crystal; space group; method; result
InGa4Sb3As2; R3m; r2SCAN meta-GGA; formation energy -0.25 eV per atom
Ca6AgAuSn4; I4/mmm; GGA-PBEsol; density of states within about 0.4 eV of the Fermi level 0.457 states/eV per atom